Simulation summary

Q: What does HSE06 hybrid DFT give for the Ta–Al complex (Ta_Hf–Al_Hf) in ferroelectric orthorhombic HfO2 (lowest formation energy configuration for each q) (remark: the supercell may bias an open shell's anisotropy; not checked against measurements)?
A: The ΔEf (q = +1, EF = E_VBM) at a hydrostatic volume change ΔV/V0 = -1.5% is -129 meV, the ΔEf (q = +1, EF = E_VBM) at a hydrostatic volume change ΔV/V0 = +1.5% is 97 meV, the formation energy at -2% (001) biaxial strain relative to the unstrained crystal, charge state +1, Fermi level at the valence band maximum is -292 meV, the formation energy at +2% (001) biaxial strain relative to the unstrained crystal, charge state +1, Fermi level at the valence band maximum is 81 meV, the ΔE^f (q = +1, EF = Ev, σ ∥ [100], ε = -1%) is -5 meV and the ΔE^f (q = +1, EF = Ev, σ ∥ [100], ε = +1%) is -24 meV.

Q: What does HSE06 hybrid DFT give for Sb substituting for In in zinc blende InP (lowest formation energy configuration for each q)?
A: The ΔEf (q = +1, EF = E_VBM) at a hydrostatic volume change ΔV/V0 = -1.5% is 55 meV, the ΔEf (q = +1, EF = E_VBM) at a hydrostatic volume change ΔV/V0 = +1.5% is -53 meV, the formation energy at -2% (001) biaxial strain relative to the unstrained crystal, charge state +1, Fermi level at the valence band maximum is 133 meV, the formation energy at +2% (001) biaxial strain relative to the unstrained crystal, charge state +1, Fermi level at the valence band maximum is 53 meV, the ΔE^f (q = +1, EF = Ev, σ ∥ [110], ε = -1%) is 63 meV and the ΔE^f (q = +1, EF = Ev, σ ∥ [110], ε = +1%) is 9 meV.

Task: estimate the HSE06 hybrid DFT result for S on N's site next to Ti on Al's site in wurtzite AlN (space group P63mc) (in its lowest form at each charge) (remark: not checked against measurements).
Answer: ΔEf (q = +1, EF = E_VBM) at a hydrostatic volume change ΔV/V0 = -1.5% 317 meV, ΔEf (q = +1, EF = E_VBM) at a hydrostatic volume change ΔV/V0 = +1.5% -308 meV, formation energy at -2% (001) biaxial strain relative to the unstrained crystal, charge state +1, Fermi level at the valence band maximum 609 meV, formation energy at +2% (001) biaxial strain relative to the unstrained crystal, charge state +1, Fermi level at the valence band maximum -570 meV, ΔE_form (-1% strain, uniaxial stress ∥ [100], q = +1, EF at VBM, most stable orientation) 87 meV and ΔE_form (+1% strain, uniaxial stress ∥ [100], q = +1, EF at VBM, most stable orientation) -115 meV

Q: What does HSE06 hybrid DFT give for the C–C complex (C_i–C_Si) in 4H-SiC (lowest formation energy configuration for each q) (remark: not checked against measurements)?
A: The ΔEf (q = +1, EF = E_VBM) at a hydrostatic volume change ΔV/V0 = -1.5% is 10 meV, the ΔEf (q = +1, EF = E_VBM) at a hydrostatic volume change ΔV/V0 = +1.5% is -10 meV, the formation energy at -2% (001) biaxial strain relative to the unstrained crystal, charge state +1, Fermi level at the valence band maximum is 61 meV, the formation energy at +2% (001) biaxial strain relative to the unstrained crystal, charge state +1, Fermi level at the valence band maximum is 70 meV, the ΔE_form (-1% strain, uniaxial stress ∥ [100], q = +1, EF at VBM, most stable orientation) is -73 meV and the ΔE_form (+1% strain, uniaxial stress ∥ [100], q = +1, EF at VBM, most stable orientation) is -38 meV.